Relaxed structures from a DFT study of these cases:
- a Ga vacancy with added 2 H near the interface of Al2O3 on As-terminated In0.5Ga0.5As(001)
- a Ga vacancy near the interface of Al2O3 on As-terminated In0.5Ga0.5As(001)

They can include metastable forms and reference structures, such as a clean host or a free molecule. Learned potentials proposed many of the starting structures, and made any amorphous part.

A periodic cell (Al58As56Ga23H6In24O81, charge -1), relaxed in r2SCAN:
248
Lattice="11.849 0 0 0 11.7451 0 -0.5169 -0.4714 31.2563" pbc="T T T"
As 0.941 0.749 0.216
As 7.944 2.081 0.227
As 4.14 4.705 0.186
As 8.124 7.744 0.246
As 10.66 4.84 0.388
H 5.248 5.73 0.376
As 0.681 6.512 0.484
As 3.478 9.362 0.627
As 9.61 9.705 0.626
In 11.813 2.765 1.563
In 5.797 8.722 1.559
Ga 2.656 11.474 1.602
Ga 8.532 0.011 1.735
In 5.729 2.945 1.685
Ga 9.016 5.943 1.849
Ga 2.635 5.716 1.889
In 11.698 8.617 1.884
As 4.116 1.307 3.006
As 10.094 1.389 3.098
As 7.399 4.425 3.104
As 4.194 7.186 3.173
As 7.266 10.18 3.197
As 1.433 4.125 3.288
As 1.403 10.138 3.3
As 10.145 7.287 3.508
Ga 8.704 2.835 4.571
In 5.671 11.67 4.638
Ga 2.861 2.732 4.673
In 5.731 5.725 4.695
Ga 2.816 8.634 4.671
In 11.597 11.628 4.672
In 11.743 5.655 4.778
Ga 8.662 8.757 4.766
As 1.431 1.312 6.115
As 7.341 1.366 6.072
As 10.046 4.23 6.141
As 4.143 10.143 6.12
As 4.188 4.204 6.16
As 1.469 7.191 6.177
As 7.298 7.238 6.161
As 10.048 10.185 6.199
Ga 8.68 -0.085 7.61
In 11.69 2.792 7.612
Ga 2.821 5.7 7.613
Ga 8.706 5.757 7.588
In 11.669 8.665 7.634
Ga 2.767 11.577 7.587
In 5.786 2.773 7.651
In 5.721 8.704 7.658
As 4.168 1.256 9.056
As 10.07 1.34 9.071
As 1.408 4.293 9.075
As 7.371 4.296 9.075
As 4.116 7.206 9.077
As 10.049 7.199 9.088
As 1.415 10.158 9.076
As 7.341 10.188 9.092
Ga 2.774 2.743 10.44
Ga 8.754 2.837 10.539
In 5.769 5.793 10.52
In 5.76 -0.149 10.635
In 11.658 -0.133 10.556
In -0.127 5.838 10.609
Ga 2.673 8.613 10.574
Ga 8.701 8.708 10.567
As 4.332 4.048 11.853
As 1.417 1.379 11.987
As 7.404 1.389 12.029
As 10.123 4.254 12.026
As 7.306 7.245 12.04
As 4.176 10.03 11.989
As 1.576 7.073 12.098
As 10.112 10.135 12.052
H 3.402 4.921 12.656
Ga 2.803 -0.183 13.317
Ga 8.676 5.708 13.409
In -0.071 8.584 13.41
Ga 8.775 -0.069 13.482
In -0.164 2.785 13.57
In 5.853 2.79 13.62
In 5.636 8.543 13.669
As 4.131 1.233 14.824
H 2.188 4.928 14.806
As 3.801 6.971 14.808
As 10.014 7.15 14.841
As 1.442 10.219 14.828
As 7.402 10.21 14.854
As 10.14 1.32 15.132
As 7.317 4.447 15.077
As 1.211 3.981 15.491
Ga 2.936 8.79 16.219
In 5.661 -0.244 16.348
Ga 8.79 8.756 16.298
Ga 8.696 2.918 16.437
In 5.416 5.786 16.498
Ga 2.805 2.344 16.587
In 11.462 5.826 16.571
In -0.084 11.47 16.614
As 0.783 7.985 17.514
As 6.591 7.965 17.519
H 8.442 0.318 17.723
As 7.333 1.353 17.744
As 4.572 3.499 17.816
As 2.129 0.406 17.885
As 10.633 9.436 17.928
As 4.697 9.604 17.889
As 9.944 4.502 18.274
H 1.072 7.679 18.973
Al 2.989 3.979 19.442
O 9.605 -0.24 19.75
O 1.387 4.684 19.752
O 6.867 5.902 19.841
Al -0.183 3.759 19.86
Al 6.913 7.849 19.908
O -0.003 1.97 19.964
Al 8.619 5.71 19.98
Al 1.572 1.059 20.117
Al 7.474 1.748 20.164
O 6.942 9.614 20.209
O 4.517 0.399 20.318
O 8.768 7.484 20.412
Al 10.403 1.055 20.498
O 9.136 2.336 20.526
Al 8.324 10.675 20.519
O 3.804 5.187 20.566
Al 5.602 10.832 20.57
Al 4.516 2.033 20.683
O 2.718 2.527 20.683
O 6.139 2.825 20.696
O 7.116 0.178 20.926
Al 5.463 5.76 20.885
Al 2.114 5.864 21.04
O 5.443 7.525 21.092
O 1.13 -0.083 21.344
O 2.619 7.54 21.41
O 11.143 3.868 21.594
O 8.739 4.963 21.612
O 0.371 6.405 21.605
Al 9.842 8.254 21.658
O -0.311 8.908 21.855
O 9.127 9.881 21.886
Al 9.334 3.328 22.018
Al 4.134 8.338 21.999
O 4.716 10.056 21.99
O 10.491 0.747 22.284
O 6.237 5.144 22.415
Al 1.071 7.863 22.398
Al 0.645 10.411 22.393
O 4.43 2.685 22.466
Al 6.188 3.339 22.45
O 1.981 4.777 22.495
Al 0.182 4.996 22.627
O 7.802 2.562 22.658
Al 2.711 3.196 22.673
Al 7.926 5.912 22.916
O 9.293 7.171 22.991
O 1.925 9.405 23.047
Al 9.736 10.87 23.214
Al 11.417 1.855 23.327
O 1.241 2.439 23.29
Al 4.791 10.993 23.551
O 5.889 0.755 23.747
O 10.103 3.005 23.678
O 4.101 7.732 23.708
O 11.402 10.737 23.834
O 8.467 0.029 24.011
Al 7.47 1.488 24.015
O 3.529 0.53 24.096
O 1.236 7.296 24.094
O 7.094 7.074 24.224
O 6.114 3.159 24.308
O 11.44 5.178 24.312
O 6.129 10.011 24.348
Al 4.632 1.958 24.411
O 8.314 4.867 24.383
O 9.056 9.444 24.534
O 3.228 3.306 24.592
Al 8.814 7.723 24.623
Al 2.585 8.571 24.559
Al 5.396 7.195 24.769
O 3.765 9.983 24.836
Al 9.956 4.302 24.895
Al 7.708 10.448 24.945
O -0.02 1.415 25.007
Al 6.679 4.636 25.093
Al 1.54 2.411 25.181
O 5.119 5.491 25.255
Al 0.83 6.063 25.319
Al -0.126 -0.269 25.401
Al 3.021 -0.281 25.653
O 7.899 1.672 25.806
Al 3.608 4.618 25.785
O 2.495 5.913 25.932
O 1.36 10.752 25.934
O 9.575 6.966 25.958
Al 5.312 9.859 25.97
O 4.939 1.979 26.247
O 0.993 3.716 26.211
O 2.458 1.318 26.265
O 5.326 8.1 26.301
O 2.245 8.448 26.319
O 9.864 3.462 26.445
O 10.323 0.049 26.481
Al 9.527 1.674 26.597
O 7.101 10.263 26.582
O 6.821 4.1 26.742
Al 6.553 2.337 26.753
O 0.31 6.705 26.898
O 4.414 11.124 26.863
Al 10.603 7.547 27.232
O 11.153 9.249 27.256
Al 1.147 9.562 27.337
O 3.513 3.862 27.435
Al 3.504 2.042 27.518
Al 2.157 6.987 27.467
Al 1.113 3.669 27.954
Al 5.214 7.626 28.035
Al 10.625 10.821 27.983
O 3.844 6.534 28.243
Al 7.687 10.025 28.245
Al 9.699 3.713 28.299
Al 6.763 4.854 28.335
O 9.381 1.938 28.369
O 6.897 2.027 28.418
O 6.598 6.589 28.408
O 8.405 8.473 28.362
O 0.465 11.131 28.369
O 1.85 2.138 28.596
Al 4.75 11.225 28.629
O 11.363 4.111 28.664
O 1.693 5.298 28.687
O 1.777 8.448 28.656
O 9.047 11.12 28.707
O 8.47 4.919 28.75
O 10.35 6.764 28.826
O 4.707 9.165 28.767
O 4.453 1.345 28.888
Al 3.625 4.895 28.962
O 6.544 11.179 29
Al 8.447 6.867 29.086
Al 7.999 0.812 29.199
O 5.429 4.105 29.2
O 2.975 11.042 29.166
Al 1.554 0.467 29.337
Al -0.077 5.736 29.34
Al 3.065 9.28 29.577
Al 5.668 2.363 29.694
H 9.527 9.428 30.454

A periodic cell (Al58As56Ga23H6In24O81, charge +1), relaxed in HSE06:
248
Lattice="11.849 0 0 0 11.7451 0 -0.5169 -0.4714 31.2563" pbc="T T T"
As 0.947 0.749 0.233
As 7.967 2.086 0.235
As 4.169 4.73 0.197
As 8.142 7.76 0.272
As 10.686 4.862 0.396
H 5.269 5.766 0.371
As 0.693 6.527 0.469
As 3.491 9.361 0.644
As 9.62 9.712 0.636
In 5.829 8.75 1.536
In -0.005 2.787 1.55
Ga 2.69 11.497 1.592
Ga 8.55 0.028 1.728
In 5.75 2.97 1.66
In 11.73 8.639 1.849
Ga 2.652 5.75 1.871
Ga 9.041 5.96 1.859
As 4.153 1.337 3.001
As 10.122 1.413 3.087
As 7.418 4.433 3.098
As 4.226 7.214 3.155
As 7.286 10.2 3.196
As 1.454 4.157 3.28
As 1.426 10.153 3.284
As 10.187 7.321 3.496
In 5.705 -0.043 4.619
Ga 2.894 2.765 4.647
Ga 8.733 2.856 4.553
Ga 2.849 8.659 4.641
In 11.625 11.649 4.636
In 5.753 5.747 4.664
Ga 8.699 8.788 4.743
In 11.766 5.686 4.754
As 1.457 1.339 6.086
As 7.37 1.392 6.073
As 10.079 4.26 6.13
As 7.329 7.255 6.13
As 4.175 10.176 6.102
As 4.224 4.233 6.158
As 1.497 7.219 6.161
As 10.085 10.222 6.191
Ga 2.81 11.628 7.545
Ga 8.719 -0.048 7.596
In 5.837 2.818 7.635
In 11.717 2.806 7.567
Ga 2.833 5.721 7.581
Ga 8.73 5.788 7.552
In -0.122 8.716 7.591
In 5.772 8.74 7.596
As 4.209 1.299 9.043
As 4.178 7.228 9.029
As 10.107 7.237 9.039
As 10.115 1.377 9.071
As 1.456 4.269 9.06
As 7.421 4.333 9.084
As 1.439 10.248 9.06
As 7.369 10.206 9.072
Ga 2.816 8.731 10.416
Ga 2.813 2.742 10.465
Ga 8.798 2.859 10.543
In 11.64 5.696 10.493
In 5.774 5.797 10.491
Ga 8.773 8.748 10.504
In -0.152 -0.053 10.583
In 5.811 -0.089 10.587
As 1.259 7.417 11.789
As 4.358 4.078 11.859
As 7.43 1.428 12.03
As 7.407 7.204 11.966
As 4.169 10.109 11.995
As 10.097 10.227 12.038
As 1.439 1.439 12.061
As 10.16 4.25 12.102
H 3.453 4.931 12.716
H 2.178 6.629 12.695
In 6.166 9.053 13.257
Ga 2.786 -0.144 13.409
Ga 8.907 0.116 13.509
Ga 8.685 5.688 13.474
In 11.62 8.711 13.514
In 5.861 2.792 13.611
In 0.073 3.037 13.701
As 4.121 1.294 14.86
As 9.999 7.14 14.894
As 1.446 10.148 14.862
As 7.51 10.443 14.963
As 7.271 4.432 15.107
As 3.162 6.271 15.068
As 10.288 1.494 15.164
As 1.525 4.43 15.592
Ga 2.68 8.491 16.266
Ga 8.718 8.734 16.29
In 5.525 -0.246 16.422
Ga 8.672 2.914 16.5
Ga 2.801 2.449 16.63
In 5.268 5.596 16.583
In -0.089 11.483 16.618
In 11.409 5.837 16.691
As 6.476 7.861 17.409
As 0.569 8.041 17.649
H 8.428 0.248 17.693
As 4.55 9.424 17.706
As 2.118 0.444 17.849
As 7.317 1.281 17.779
As 4.643 3.355 17.93
As 10.482 9.534 17.925
As 9.904 4.454 18.308
H 0.889 7.808 19.108
Al 2.988 3.928 19.486
O 9.575 -0.207 19.752
O 1.389 4.651 19.755
O 6.832 5.912 19.822
Al -0.183 3.736 19.888
Al 6.86 7.845 19.855
O -0.012 1.952 19.968
Al 8.578 5.71 19.997
Al 1.549 1.031 20.116
O 6.901 9.633 20.109
Al 7.487 1.708 20.224
O 4.564 0.347 20.276
O 8.732 7.491 20.382
Al 10.397 1.052 20.531
O 9.135 2.338 20.544
Al 8.327 10.648 20.495
O 3.796 5.17 20.564
Al 4.512 1.972 20.705
O 2.721 2.464 20.672
O 6.131 2.767 20.719
Al 5.655 10.847 20.696
Al 5.443 5.763 20.892
O 7.149 0.141 21.01
Al 2.112 5.835 21.058
O 5.417 7.535 21.068
O 1.096 -0.14 21.304
O 2.612 7.516 21.414
O 11.132 3.864 21.604
O 8.713 4.956 21.613
O 0.381 6.369 21.615
Al 9.809 8.233 21.659
O -0.336 8.868 21.855
O 9.109 9.861 21.868
Al 9.324 3.327 22.036
Al 4.114 8.327 22.017
O 4.728 10.044 22.033
O 10.487 0.733 22.3
O 6.218 5.126 22.402
Al 1.061 7.837 22.402
Al 0.616 10.38 22.388
O 4.413 2.649 22.469
Al 6.171 3.316 22.461
O 1.983 4.74 22.499
Al 0.189 4.968 22.649
O 7.792 2.549 22.666
Al 2.71 3.171 22.732
Al 7.899 5.888 22.931
O 9.247 7.157 22.98
O 1.91 9.384 23.037
Al 9.707 10.829 23.229
Al 11.403 1.836 23.349
O 1.229 2.415 23.308
Al 4.779 10.973 23.606
O 10.099 2.999 23.684
O 4.09 7.718 23.716
O 5.882 0.738 23.758
O 11.381 10.709 23.833
O 8.454 0.009 24.026
Al 7.463 1.471 24.024
O 3.529 0.507 24.125
O 1.224 7.282 24.097
O 7.069 7.038 24.239
O 6.1 3.147 24.312
O 11.439 5.162 24.33
Al 4.63 1.933 24.44
O 8.303 4.849 24.389
O 6.113 9.998 24.384
O 9.023 9.425 24.513
O 3.221 3.28 24.604
Al 8.788 7.704 24.622
Al 2.564 8.557 24.567
Al 5.372 7.172 24.787
Al 9.948 4.288 24.906
O 3.748 9.958 24.858
O -0.029 1.383 25.016
Al 7.693 10.437 24.968
Al 6.662 4.624 25.103
Al 1.526 2.375 25.206
O 5.095 5.467 25.26
Al 0.811 6.072 25.336
Al -0.141 -0.3 25.406
Al 3.011 -0.306 25.679
O 7.892 1.661 25.811
Al 3.584 4.597 25.801
O 2.471 5.892 25.945
O 1.346 10.73 25.944
O 9.573 6.973 25.951
Al 5.305 9.831 26.004
O 0.993 3.675 26.233
O 2.456 1.292 26.284
O 4.936 1.964 26.262
O 5.315 8.073 26.319
O 2.216 8.423 26.32
O 10.317 0.036 26.491
O 9.854 3.446 26.451
Al 9.518 1.659 26.607
O 7.096 10.235 26.603
O 6.811 4.092 26.749
Al 6.549 2.33 26.758
O 0.293 6.69 26.926
O 4.408 11.101 26.879
Al 10.582 7.542 27.242
O 11.142 9.239 27.269
Al 1.132 9.541 27.348
O 3.508 3.842 27.445
Al 3.499 2.024 27.534
Al 2.151 6.973 27.477
Al 1.112 3.644 27.971
Al 10.624 10.813 27.994
Al 5.208 7.604 28.053
Al 9.693 3.7 28.303
Al 6.758 4.837 28.347
O 3.836 6.516 28.252
Al 7.685 10.009 28.264
O 9.376 1.926 28.374
O 6.899 2.013 28.42
O 6.591 6.571 28.438
O 8.4 8.458 28.383
O 0.463 11.11 28.387
O 1.855 2.118 28.614
Al 4.752 11.213 28.642
O 11.357 4.095 28.669
O 1.691 5.273 28.699
O 1.783 8.436 28.662
O 9.046 11.107 28.718
O 8.462 4.901 28.763
O 10.333 6.747 28.829
O 4.711 9.146 28.78
O 4.454 1.328 28.899
Al 3.618 4.877 28.964
O 6.546 11.168 29.015
Al 8.439 6.852 29.097
Al 7.998 0.799 29.198
O 5.425 4.084 29.208
O 2.982 11.028 29.187
Al 1.557 0.447 29.345
Al -0.082 5.728 29.315
Al 3.068 9.267 29.581
Al 5.672 2.345 29.686
H 9.502 9.447 30.458

A periodic cell (Al58As56Ga23H6In24O81, charge +1), relaxed in HSE06:
248
Lattice="11.849 0 0 0 11.7451 0 -0.5169 -0.4714 31.2563" pbc="T T T"
As 7.976 2.073 0.241
As 4.194 4.732 0.219
As 0.959 0.734 0.255
As 8.167 7.759 0.29
As 10.737 4.886 0.425
H 5.299 5.765 0.37
As 0.745 6.549 0.517
As 9.653 9.709 0.65
As 3.515 9.353 0.655
In 0.028 2.786 1.565
In 5.857 8.751 1.554
Ga 2.718 11.492 1.605
In 5.783 2.971 1.692
Ga 8.584 0.023 1.754
Ga 2.705 5.751 1.919
Ga 9.077 5.966 1.88
In 11.757 8.653 1.894
As 4.183 1.331 3.02
As 10.163 1.41 3.11
As 7.464 4.435 3.119
As 4.289 7.218 3.194
As 7.326 10.185 3.22
As 1.495 4.14 3.299
As 1.471 10.165 3.313
As 10.222 7.314 3.524
In 5.742 -0.051 4.634
Ga 8.779 2.856 4.578
Ga 2.934 2.756 4.684
In 5.84 5.766 4.713
Ga 2.893 8.662 4.665
In 11.678 11.662 4.678
In -0.032 5.679 4.771
Ga 8.744 8.781 4.784
As 7.413 1.382 6.074
As 4.225 10.163 6.126
As 1.508 1.33 6.155
As 4.266 4.257 6.159
As 10.139 4.257 6.156
As 1.537 7.223 6.17
As 7.43 7.243 6.22
As 10.149 10.204 6.216
Ga 8.768 -0.061 7.593
In -0.082 2.827 7.62
In 5.869 2.819 7.611
Ga 2.901 5.762 7.596
In -0.086 8.679 7.64
In 5.817 8.732 7.634
Ga 2.855 11.576 7.605
Ga 8.866 5.774 7.657
As 4.26 1.3 9.023
As 10.159 1.358 9.068
As 1.522 4.331 9.083
As 7.461 4.309 9.071
As 4.221 7.239 9.079
As 1.494 10.144 9.13
As 7.447 10.191 9.071
As 10.273 7.202 9.226
Ga 2.86 2.757 10.415
In 5.907 -0.055 10.541
Ga 8.846 2.861 10.514
In 5.854 5.793 10.489
In -0.123 -0.113 10.553
Ga 2.924 8.717 10.588
Ga 8.792 8.717 10.556
In 0.095 5.738 10.779
As 4.403 4.065 11.82
As 4.285 10.226 11.936
As 7.494 1.426 12.016
As 1.426 1.462 11.957
As 7.349 7.276 12.004
As 10.155 10.164 12.038
As 10.172 4.273 12.068
As 1.84 7.293 12.377
H 3.465 4.899 12.652
Ga 2.81 -0.082 13.255
Ga 8.682 5.741 13.386
Ga 8.8 -0.056 13.493
In -0.114 8.681 13.515
In 5.685 8.679 13.508
In -0.183 2.762 13.604
In 5.878 2.77 13.57
As 3.61 7.186 14.442
As 4.13 1.274 14.792
H 2.141 4.89 14.81
As 10.013 7.142 14.845
As 7.369 10.253 14.85
As 1.334 10.43 14.754
As 7.289 4.459 15.012
As 10.074 1.365 15.17
As 1.152 3.978 15.51
Ga 2.749 8.93 16.028
Ga 8.732 8.747 16.235
In 5.594 -0.226 16.336
In 5.324 5.712 16.37
Ga 2.748 2.324 16.543
Ga 8.615 2.952 16.495
In -0.174 -0.207 16.642
In 11.415 5.812 16.61
As 6.415 7.935 17.374
As 0.708 8.028 17.413
H 8.369 0.345 17.729
As 4.496 3.571 17.683
As 4.501 9.561 17.697
As 2.098 0.356 17.836
As 7.241 1.361 17.781
As 10.562 9.447 17.866
As 9.902 4.488 18.289
H 1.114 7.832 18.86
Al 2.977 3.946 19.432
O 9.58 -0.238 19.718
O 1.369 4.65 19.755
O 6.809 5.907 19.788
Al 6.827 7.837 19.828
O -0.037 1.952 19.938
Al -0.201 3.738 19.876
Al 8.559 5.714 19.978
Al 1.531 1.026 20.068
O 6.883 9.626 20.086
Al 7.418 1.729 20.227
O 4.526 0.313 20.317
O 8.701 7.491 20.37
Al 10.366 1.049 20.498
O 9.09 2.327 20.524
O 2.74 2.444 20.507
O 3.777 5.158 20.549
Al 8.312 10.648 20.465
O 6.022 2.752 20.722
Al 5.641 10.825 20.696
Al 4.433 1.91 20.807
Al 5.421 5.756 20.862
O 7.131 0.138 20.982
Al 2.091 5.83 21.04
O 5.394 7.527 21.048
O 1.091 -0.115 21.3
O 2.593 7.509 21.406
O 11.111 3.853 21.598
O 8.686 4.953 21.597
O 0.353 6.373 21.599
Al 9.788 8.233 21.642
O -0.355 8.874 21.837
O 9.083 9.862 21.847
Al 9.293 3.32 22.017
Al 4.097 8.312 22.014
O 4.725 10.022 22.042
O 10.465 0.743 22.274
O 6.188 5.125 22.381
Al 1.04 7.842 22.384
Al 0.603 10.389 22.366
O 4.327 2.654 22.504
Al 6.118 3.324 22.461
O 1.956 4.768 22.511
O 7.743 2.551 22.635
Al 0.151 4.98 22.638
Al 2.688 3.25 22.887
Al 7.873 5.888 22.92
O 9.229 7.154 22.968
O 1.893 9.387 23.023
Al 9.684 10.829 23.206
Al 11.38 1.841 23.336
O 1.208 2.438 23.346
Al 4.758 10.966 23.608
O 5.853 0.749 23.731
O 10.061 2.994 23.673
O 4.07 7.708 23.715
O 11.358 10.71 23.809
O 8.434 0.011 24.01
Al 7.44 1.47 24.005
O 3.512 0.501 24.145
O 1.199 7.291 24.083
O 7.049 7.042 24.224
O 6.063 3.152 24.305
O 11.415 5.159 24.326
O 8.273 4.845 24.381
O 6.099 10.016 24.395
Al 4.611 1.921 24.466
O 9.006 9.425 24.497
Al 8.773 7.703 24.612
Al 2.541 8.558 24.561
O 3.203 3.294 24.664
Al 5.356 7.171 24.787
Al 9.921 4.285 24.899
O 3.731 9.949 24.859
O -0.072 1.367 25.008
Al 7.686 10.439 24.972
Al 6.641 4.616 25.113
Al 1.47 2.351 25.254
O 5.08 5.469 25.278
Al 0.778 6.095 25.326
Al -0.174 -0.322 25.393
Al 2.99 -0.321 25.69
O 7.865 1.656 25.797
Al 3.573 4.612 25.849
O 2.43 5.878 25.948
O 9.552 6.974 25.948
O 1.318 10.72 25.936
Al 5.295 9.826 26.011
O 2.435 1.277 26.303
O 4.92 1.956 26.276
O 0.944 3.644 26.272
O 5.304 8.068 26.32
O 2.195 8.415 26.317
O 9.827 3.439 26.442
O 10.287 0.017 26.484
Al 9.497 1.647 26.594
O 7.094 10.223 26.607
Al 6.535 2.317 26.773
O 6.795 4.08 26.757
O 0.266 6.7 26.912
O 4.394 11.092 26.884
Al 10.554 7.534 27.256
O 11.121 9.232 27.275
Al 1.11 9.532 27.349
O 3.487 3.835 27.472
Al 2.111 6.964 27.483
Al 3.476 2.015 27.558
Al 1.083 3.633 28.003
Al 10.609 10.807 27.995
Al 5.185 7.59 28.054
O 3.809 6.5 28.245
Al 9.671 3.686 28.293
Al 7.678 9.989 28.269
O 9.358 1.911 28.36
O 6.885 1.994 28.429
Al 6.741 4.829 28.358
O 8.4 8.438 28.379
O 0.446 11.107 28.386
O 6.57 6.563 28.451
O 1.841 2.108 28.636
Al 4.738 11.198 28.65
O 11.326 4.073 28.695
O 1.657 5.263 28.723
O 1.765 8.43 28.663
O 9.034 11.091 28.726
O 8.446 4.886 28.772
O 10.323 6.729 28.845
O 4.692 9.133 28.778
O 4.442 1.314 28.912
Al 3.592 4.873 28.99
O 6.534 11.146 29.018
Al 8.43 6.84 29.118
Al 7.984 0.78 29.205
O 5.414 4.068 29.215
O 2.966 11.015 29.187
Al 1.542 0.432 29.358
Al -0.122 5.694 29.386
Al 3.052 9.254 29.587
Al 5.662 2.332 29.703
H 9.55 9.434 30.474

A periodic cell (Al58As56Ga23H6In24O81, net moment 1 μB), relaxed in HSE06:
248
Lattice="11.849 0 0 0 11.7451 0 -0.5169 -0.4714 31.2563" pbc="T T T"
As 0.945 0.74 0.229
As 7.961 2.078 0.232
As 4.169 4.721 0.196
As 8.141 7.75 0.272
As 10.688 4.851 0.396
H 5.272 5.753 0.373
As 0.695 6.518 0.484
As 3.486 9.349 0.64
As 9.623 9.699 0.638
In 5.819 8.736 1.549
In -0.011 2.771 1.558
Ga 2.683 11.481 1.597
Ga 8.551 0.013 1.737
In 5.745 2.954 1.675
Ga 2.658 5.734 1.886
Ga 9.039 5.945 1.859
In 11.722 8.624 1.873
As 4.145 1.318 3.005
As 10.121 1.396 3.095
As 7.417 4.421 3.102
As 4.231 7.2 3.171
As 7.284 10.183 3.199
As 1.452 4.135 3.282
As 1.425 10.143 3.293
As 10.179 7.296 3.506
In 5.698 -0.065 4.629
Ga 8.729 2.839 4.566
Ga 2.887 2.745 4.664
In 5.767 5.737 4.688
Ga 2.844 8.645 4.658
In 11.625 11.634 4.658
In 11.768 5.663 4.766
Ga 8.692 8.765 4.761
As 1.453 1.318 6.112
As 7.362 1.371 6.071
As 10.078 4.24 6.138
As 4.175 10.154 6.115
As 4.217 4.224 6.153
As 1.49 7.203 6.166
As 7.341 7.238 6.168
As 10.084 10.195 6.197
Ga 8.71 -0.076 7.601
In 5.812 2.791 7.631
In 11.711 2.794 7.595
Ga 2.844 5.723 7.596
Ga 8.756 5.762 7.599
In 5.763 8.719 7.633
In 11.702 8.672 7.619
Ga 2.803 11.591 7.578
As 4.203 1.277 9.047
As 10.103 1.346 9.069
As 1.447 4.288 9.057
As 7.398 4.301 9.069
As 4.171 7.215 9.062
As 10.119 7.209 9.118
As 1.433 10.171 9.074
As 7.376 10.188 9.084
Ga 2.801 2.75 10.437
Ga 8.777 2.841 10.528
In 5.806 5.796 10.51
Ga 2.817 8.7 10.522
In -0.167 -0.12 10.558
In 5.809 -0.116 10.601
In -0.096 5.747 10.61
Ga 8.729 8.713 10.568
As 4.338 4.083 11.845
As 1.414 1.411 11.983
As 7.415 1.413 12.025
As 10.13 4.25 12.047
As 1.473 7.291 12.033
As 7.318 7.262 12.032
As 4.228 10.098 11.986
As 10.113 10.167 12.05
H 3.412 4.957 12.654
Ga 2.807 -0.142 13.298
Ga 8.669 5.721 13.404
Ga 8.768 -0.042 13.501
In -0.151 8.679 13.541
In -0.174 2.778 13.591
In 5.848 2.803 13.606
In 5.665 8.589 13.638
As 3.761 7.054 14.699
As 4.129 1.258 14.817
H 2.157 4.943 14.785
As 1.434 10.296 14.833
As 9.991 7.142 14.874
As 7.384 10.237 14.868
As 7.294 4.463 15.06
As 10.116 1.346 15.157
As 1.186 4.006 15.487
Ga 2.898 8.83 16.184
Ga 8.754 8.764 16.303
In 5.632 -0.222 16.355
In 5.346 5.792 16.427
Ga 8.664 2.948 16.47
In -0.1 -0.23 16.632
Ga 2.79 2.376 16.572
In 11.449 5.83 16.605
As 0.755 8.014 17.483
As 6.522 7.956 17.483
H 8.416 0.34 17.727
As 7.298 1.367 17.762
As 4.557 3.557 17.758
As 4.651 9.6 17.844
As 2.135 0.417 17.87
As 10.618 9.462 17.902
As 9.939 4.494 18.288
H 1.075 7.743 18.94
Al 3 3.957 19.454
O 9.588 -0.237 19.744
O 1.393 4.658 19.765
O 6.854 5.902 19.833
Al -0.18 3.742 19.878
Al 6.886 7.84 19.89
O -0.013 1.955 19.967
Al 8.604 5.711 19.99
Al 1.558 1.039 20.113
Al 7.453 1.737 20.193
O 6.925 9.612 20.175
O 4.509 0.353 20.325
O 8.75 7.485 20.401
Al 10.387 1.048 20.507
O 9.119 2.331 20.53
Al 8.317 10.666 20.508
O 3.804 5.167 20.577
Al 5.612 10.818 20.618
O 2.738 2.497 20.663
O 6.088 2.787 20.717
Al 4.491 1.962 20.773
O 7.111 0.159 20.943
Al 5.456 5.753 20.886
Al 2.115 5.84 21.054
O 5.429 7.518 21.087
O 1.109 -0.112 21.328
O 2.614 7.519 21.415
O 11.136 3.857 21.603
O 8.727 4.954 21.614
O 0.376 6.38 21.611
Al 9.816 8.246 21.663
O -0.33 8.88 21.858
O 9.114 9.876 21.876
Al 9.324 3.319 22.023
Al 4.123 8.32 22.013
O 4.721 10.035 22.016
O 10.481 0.74 22.286
O 6.228 5.127 22.41
Al 1.063 7.844 22.398
Al 0.623 10.391 22.387
O 4.407 2.654 22.505
Al 6.172 3.325 22.466
O 1.979 4.762 22.51
Al 0.181 4.978 22.64
O 7.785 2.548 22.654
Al 2.706 3.196 22.737
Al 7.911 5.891 22.927
O 9.254 7.165 22.988
O 1.908 9.389 23.041
Al 9.714 10.849 23.223
Al 11.409 1.841 23.331
O 1.232 2.428 23.303
Al 4.781 10.974 23.581
O 10.094 2.993 23.678
O 4.089 7.718 23.718
O 5.881 0.743 23.756
O 11.383 10.722 23.831
O 8.453 0.017 24.021
Al 7.46 1.479 24.022
O 3.529 0.509 24.118
O 1.224 7.286 24.094
O 7.073 7.035 24.246
O 6.109 3.149 24.317
O 11.436 5.163 24.325
Al 4.627 1.937 24.436
O 8.309 4.85 24.388
O 6.113 10.001 24.372
O 9.026 9.431 24.52
O 3.215 3.291 24.611
Al 8.79 7.71 24.627
Al 2.566 8.56 24.562
Al 5.374 7.175 24.785
O 3.75 9.963 24.85
Al 9.95 4.282 24.899
O -0.026 1.391 25.003
Al 7.692 10.441 24.958
Al 6.667 4.635 25.1
Al 1.525 2.384 25.202
O 5.095 5.47 25.262
Al 0.811 6.073 25.329
Al -0.137 -0.288 25.402
Al 3.013 -0.302 25.67
O 7.89 1.664 25.81
Al 3.585 4.603 25.805
O 2.47 5.896 25.944
O 1.347 10.737 25.941
O 9.569 6.98 25.959
Al 5.303 9.837 25.991
O 0.987 3.68 26.231
O 2.455 1.297 26.278
O 4.933 1.972 26.26
O 5.314 8.079 26.315
O 2.218 8.43 26.317
O 9.855 3.447 26.448
O 10.322 0.045 26.489
Al 9.514 1.663 26.606
O 7.094 10.24 26.594
O 6.813 4.099 26.747
Al 6.547 2.337 26.754
O 0.295 6.697 26.915
O 4.407 11.105 26.873
Al 10.586 7.544 27.244
O 11.143 9.243 27.269
Al 1.133 9.547 27.344
O 3.503 3.846 27.448
Al 3.495 2.027 27.532
Al 2.145 6.978 27.473
Al 1.11 3.649 27.969
Al 5.204 7.609 28.049
Al 10.624 10.818 27.99
O 3.831 6.519 28.249
Al 9.691 3.704 28.302
Al 6.757 4.843 28.345
Al 7.683 10.012 28.255
O 9.372 1.93 28.373
O 6.894 2.015 28.416
O 6.587 6.576 28.434
O 8.397 8.461 28.382
O 0.462 11.115 28.381
O 1.851 2.12 28.61
Al 4.749 11.214 28.636
O 11.355 4.096 28.668
O 1.685 5.277 28.701
O 1.78 8.441 28.657
O 9.042 11.11 28.708
O 8.462 4.906 28.76
O 10.337 6.75 28.832
O 4.707 9.15 28.776
O 4.451 1.33 28.895
Al 3.613 4.882 28.967
O 6.542 11.168 29.007
Al 8.439 6.857 29.1
Al 7.992 0.8 29.196
O 5.425 4.087 29.204
O 2.979 11.03 29.181
Al 1.555 0.45 29.346
Al -0.088 5.722 29.336
Al 3.066 9.269 29.581
Al 5.669 2.347 29.688
H 9.517 9.429 30.462
